PBE+D3 gives rhombohedral ordered Al0.5Ga1.5O3 in R3 (+0.8% biaxial strain parallel to (10-10)) an electron effective mass of 0.27 m_e.

PBEsol predicts that rhombohedral Al2 O6 Sr1 Zr1 in R32 (remark: doubtful) has an electron effective mass of 1.40 m_e.

r²SCAN predicts that monoclinic K6 O7 Si2 in P21/c (under uniaxial strain of +1.6% in the [010] direction) has an electron effective mass of 0.48 m_e.

r²SCAN gives rhombohedral ordered In0.5Al0.5N in R3m (at the lattice parameters of InGaN2) an electron effective mass of 0.15 m_e.